Calculated properties

hcp Co, molybdenum-vacancy complex (Mo(Co)–V(Co)), in the lowest form on its migration path; RPBE (remark: a rival form or path lies close; this method missed its lab check); lowest principal elastic dipole moment (positive sign: defect expands the lattice): -1.5 eV; intermediate eigenvalue of the elastic dipole tensor (positive for lattice expansion): 0.0 eV; highest principal component of the elastic dipole tensor, P_max (positive for expansion of the host): 2.3 eV
cubic In₂O₃, vacancy on the indium sublattice (V(In)), in its lowest form at each charge; DD-r2SCAN (remark: not checked against measurements); minimum principal component of the elastic dipole tensor, charge state -3, Fermi level at the valence band maximum (positive for expansion): 8.3 eV; middle of the three eigenvalues of the elastic dipole P, charge state q = -3, Fermi level pinned at the VBM, P > 0 for expansion: 8.3 eV; P_1 in the -3 charge state for E_F = E_v (elastic dipole principal values ordered P_1 ≥ P_2 ≥ P_3, positive for dilatation of the crystal): 15.5 eV
4H-SiC, substitutional zinc on the silicon site (Zn(Si)), in its lowest form at each charge; r²SCAN (remark: the spin is unsure; not checked against measurements); algebraically smallest eigenvalue of P_ij, the elastic dipole tensor, in the 0 charge state (positive if the crystal expands): 3.8 eV; second-largest principal component of the elastic dipole tensor for charge state 0 (positive if the defect expands the lattice): 3.8 eV; largest eigenvalue of the defect force-dipole tensor at charge 0 (positive when the defect expands the lattice): 12.1 eV
alpha-quartz SiO2 (space group P3221), interstitial Ga, in the lowest form on its migration path; HSE (remark: a rival form or path lies close; not checked against measurements); minimum principal component of the elastic dipole tensor, charge state +3, Fermi level at the valence band maximum (positive for expansion): -3.2 eV; middle of the three eigenvalues of the elastic dipole P, charge state q = +3, Fermi level pinned at the VBM, P > 0 for expansion: -1.0 eV; P_1 in the +3 charge state for E_F = E_v (elastic dipole principal values ordered P_1 ≥ P_2 ≥ P_3, positive for dilatation of the crystal): 0.7 eV
monoclinic ZrO₂, substitutional selenium on the oxygen site (Se(O)), in its lowest form at each charge; r²SCAN (remark: not checked against measurements); algebraically smallest eigenvalue of P_ij, the elastic dipole tensor, in the 0 charge state (positive if the crystal expands): -2.1 eV; second-largest principal component of the elastic dipole tensor for charge state 0 (positive if the defect expands the lattice): 9.8 eV; largest eigenvalue of the defect force-dipole tensor at charge 0 (positive when the defect expands the lattice): 27.2 eV
monoclinic HfO₂ (space group P2₁/c), fluorine–vacancy complex (F(O)–V(O)), in its lowest form at each charge; DD-r2SCAN (remark: the pair may not be bound; the supercell may bias an open shell's anisotropy; not checked against measurements); minimum principal component of the elastic dipole tensor, charge state +2, Fermi level at the valence band maximum (positive for expansion): -7.0 eV; middle of the three eigenvalues of the elastic dipole P, charge state q = +2, Fermi level pinned at the VBM, P > 0 for expansion: 0.6 eV; P_1 in the +2 charge state for E_F = E_v (elastic dipole principal values ordered P_1 ≥ P_2 ≥ P_3, positive for dilatation of the crystal): 2.6 eV
wurtzite AlN (space group P63mc), Zn on Al's site next to a vacancy of N, in its lowest form at each charge; DD-r2SCAN (remark: not checked against measurements); algebraically smallest eigenvalue of P_ij, the elastic dipole tensor, in the 0 charge state (positive if the crystal expands): 0.1 eV; second-largest principal component of the elastic dipole tensor for charge state 0 (positive if the defect expands the lattice): 1.6 eV; largest eigenvalue of the defect force-dipole tensor at charge 0 (positive when the defect expands the lattice): 2.3 eV
C54 TiSi2 (space group Fddd), Cd on Ti's site; RPBE (remark: not checked against measurements); lowest principal elastic dipole moment (positive sign: defect expands the lattice): 4.8 eV; intermediate eigenvalue of the elastic dipole tensor (positive for lattice expansion): 9.0 eV; highest principal component of the elastic dipole tensor, P_max (positive for expansion of the host): 10.8 eV
hexagonal close-packed Ti, substitutional antimony (Sb(Ti)); RPBE (remark: the same calculation in PBEsol missed its lab check); lowest principal elastic dipole moment (positive sign: defect expands the lattice): 1.2 eV; intermediate eigenvalue of the elastic dipole tensor (positive for lattice expansion): 1.2 eV; highest principal component of the elastic dipole tensor, P_max (positive for expansion of the host): 3.2 eV
wurtzite GaN, lithium–vacancy complex (Li(Ga)–V(N)), in its lowest form at each charge; DD-r2SCAN (remark: not checked against measurements); minimum principal component of the elastic dipole tensor, charge state +1, Fermi level at the valence band maximum (positive for expansion): 7.7 eV; middle of the three eigenvalues of the elastic dipole P, charge state q = +1, Fermi level pinned at the VBM, P > 0 for expansion: 11.3 eV; P_1 in the +1 charge state for E_F = E_v (elastic dipole principal values ordered P_1 ≥ P_2 ≥ P_3, positive for dilatation of the crystal): 12.7 eV
zinc blende Si₀.₅Ge₀.₅, carbon–hydrogen complex (C(Si)–Hᵢ), an ordered alloy, in its lowest form at each charge; HSE (remark: not checked against measurements); algebraically smallest eigenvalue of P_ij, the elastic dipole tensor, in the 0 charge state (positive if the crystal expands): -9.2 eV; second-largest principal component of the elastic dipole tensor for charge state 0 (positive if the defect expands the lattice): -9.2 eV; largest eigenvalue of the defect force-dipole tensor at charge 0 (positive when the defect expands the lattice): 6.1 eV
rutile GeO₂, arsenic–fluorine complex (As(Ge)–F(O)), in its lowest form at each charge; HSE (remark: not checked against measurements); algebraically smallest eigenvalue of P_ij, the elastic dipole tensor, in the 0 charge state (positive if the crystal expands): 14.7 eV; second-largest principal component of the elastic dipole tensor for charge state 0 (positive if the defect expands the lattice): 15.9 eV; largest eigenvalue of the defect force-dipole tensor at charge 0 (positive when the defect expands the lattice): 22.2 eV
beta-Ga2O3 (space group C2/m), Sn on Ga's site next to a vacancy of Ga, in the lowest form on its migration path; GGA-PBEsol (remark: depends on the cell's size; not checked against measurements); minimum principal component of the elastic dipole tensor, charge state -2, Fermi level at the valence band maximum (positive for expansion): -0.7 eV; middle of the three eigenvalues of the elastic dipole P, charge state q = -2, Fermi level pinned at the VBM, P > 0 for expansion: 7.8 eV; P_1 in the -2 charge state for E_F = E_v (elastic dipole principal values ordered P_1 ≥ P_2 ≥ P_3, positive for dilatation of the crystal): 16.7 eV
alpha-Al₂O₃, substitutional palladium on the aluminum site (Pd(Al)), in its lowest form at each charge; HSE (remark: not checked against measurements); minimum principal component of the elastic dipole tensor, charge state +1, Fermi level at the valence band maximum (positive for expansion): 5.7 eV; middle of the three eigenvalues of the elastic dipole P, charge state q = +1, Fermi level pinned at the VBM, P > 0 for expansion: 5.7 eV; P_1 in the +1 charge state for E_F = E_v (elastic dipole principal values ordered P_1 ≥ P_2 ≥ P_3, positive for dilatation of the crystal): 13.0 eV
periclase (MgO), substitutional cadmium on the magnesium site (Cd(Mg)), in its lowest form at each charge; r²SCAN (remark: the supercell may bias an open shell's anisotropy; not checked against measurements); minimum principal component of the elastic dipole tensor, charge state +1, Fermi level at the valence band maximum (positive for expansion): 8.1 eV; middle of the three eigenvalues of the elastic dipole P, charge state q = +1, Fermi level pinned at the VBM, P > 0 for expansion: 8.1 eV; P_1 in the +1 charge state for E_F = E_v (elastic dipole principal values ordered P_1 ≥ P_2 ≥ P_3, positive for dilatation of the crystal): 11.0 eV
α-MoSi₂ (space group I4/mmm), substitutional phosphorus on the silicon site (P(Si)); RPBE (remark: not checked against measurements); lowest principal elastic dipole moment (positive sign: defect expands the lattice): -3.9 eV; intermediate eigenvalue of the elastic dipole tensor (positive for lattice expansion): 0.5 eV; highest principal component of the elastic dipole tensor, P_max (positive for expansion of the host): 0.5 eV
Ga1 In1 O4 Zn1 (space group P2/m), gallium on the zinc site (Ga(Zn)), with its cations ordered, in its lowest form at each charge; DD-r2SCAN (remark: not checked against measurements); minimum principal component of the elastic dipole tensor, charge state +1, Fermi level at the valence band maximum (positive for expansion): -3.4 eV; middle of the three eigenvalues of the elastic dipole P, charge state q = +1, Fermi level pinned at the VBM, P > 0 for expansion: -2.5 eV; P_1 in the +1 charge state for E_F = E_v (elastic dipole principal values ordered P_1 ≥ P_2 ≥ P_3, positive for dilatation of the crystal): 3.5 eV
B4 ZnO, aluminum–vacancy complex (Al(Zn)–V(Zn)), in its lowest form at each charge; HSEsol (remark: not checked against measurements); minimum principal component of the elastic dipole tensor, charge state -1, Fermi level at the valence band maximum (positive for expansion): -3.7 eV; middle of the three eigenvalues of the elastic dipole P, charge state q = -1, Fermi level pinned at the VBM, P > 0 for expansion: -3.0 eV; P_1 in the -1 charge state for E_F = E_v (elastic dipole principal values ordered P_1 ≥ P_2 ≥ P_3, positive for dilatation of the crystal): -1.7 eV
W (space group Im-3m), Ge on W's site next to a vacancy of W, in the lowest form on its migration path; RPBE (remark: the same calculation in PBEsol missed its lab check); lowest principal elastic dipole moment (positive sign: defect expands the lattice): -14.0 eV; intermediate eigenvalue of the elastic dipole tensor (positive for lattice expansion): -10.7 eV; highest principal component of the elastic dipole tensor, P_max (positive for expansion of the host): -10.7 eV
beta-Si3N4 (space group P63/m), Rh on Si's site, in its lowest form at each charge; HSE (remark: the supercell may bias an open shell's anisotropy; not checked against measurements); minimum principal component of the elastic dipole tensor, charge state -1, Fermi level at the valence band maximum (positive for expansion): 3.3 eV; middle of the three eigenvalues of the elastic dipole P, charge state q = -1, Fermi level pinned at the VBM, P > 0 for expansion: 17.7 eV; P_1 in the -1 charge state for E_F = E_v (elastic dipole principal values ordered P_1 ≥ P_2 ≥ P_3, positive for dilatation of the crystal): 20.6 eV
cuprite Cu₂O, chlorine–hydrogen complex (Cl(O)–Hᵢ), in its lowest form at each charge; DD-r2SCAN (remark: not checked against measurements); algebraically smallest eigenvalue of P_ij, the elastic dipole tensor, in the 0 charge state (positive if the crystal expands): 3.3 eV; second-largest principal component of the elastic dipole tensor for charge state 0 (positive if the defect expands the lattice): 6.1 eV; largest eigenvalue of the defect force-dipole tensor at charge 0 (positive when the defect expands the lattice): 9.0 eV
diamond cubic Si, substitutional cadmium (Cd(Si)), in its lowest form at each charge; r²SCAN (remark: the spin is unsure); algebraically smallest eigenvalue of P_ij, the elastic dipole tensor, in the 0 charge state (positive if the crystal expands): 3.2 eV; second-largest principal component of the elastic dipole tensor for charge state 0 (positive if the defect expands the lattice): 4.2 eV; largest eigenvalue of the defect force-dipole tensor at charge 0 (positive when the defect expands the lattice): 10.8 eV
θ-TaN, magnesium–vacancy complex (Mg(Ta)–V(Ta)), in the lowest form on its migration path; r²SCAN (remark: not checked against measurements); lowest principal elastic dipole moment (positive sign: defect expands the lattice): -29.2 eV; intermediate eigenvalue of the elastic dipole tensor (positive for lattice expansion): -1.9 eV; highest principal component of the elastic dipole tensor, P_max (positive for expansion of the host): 0.3 eV
BN (space group F-43m), interstitial H next to interstitial H, in its lowest form at each charge; r²SCAN (remark: not checked against measurements); algebraically smallest eigenvalue of P_ij, the elastic dipole tensor, in the 0 charge state (positive if the crystal expands): 12.6 eV; second-largest principal component of the elastic dipole tensor for charge state 0 (positive if the defect expands the lattice): 12.6 eV; largest eigenvalue of the defect force-dipole tensor at charge 0 (positive when the defect expands the lattice): 30.6 eV